Calculated properties

Si0.5Ge0.5(100)-(2×1), with one Cl on each dimer atom, one impact of a neutral 25 eV Kr atom, incident along the normal, on a line that passes 0.53 Å from Cl 2.0 Å above the top and 1.22 Å from Ge at the top, slab at 0 K; r2SCAN molecular dynamics (remark: not checked against measurements; one trajectory, not a mean); number of original slab bonds still broken between the remaining atoms after relaxation 8; count of newly formed bonds among the remaining slab atoms after relaxation 8